formula  space group  system  method  cell volume per atom [Å^3/atom]
monoclinic WAs2  C2/m  -1.2% biaxial strain parallel to (010)  PET-OMat-S (machine-learned potential)  17
orthorhombic SrHfO3  Cmcm  +3% biaxial strain parallel to (001)  r²SCAN  14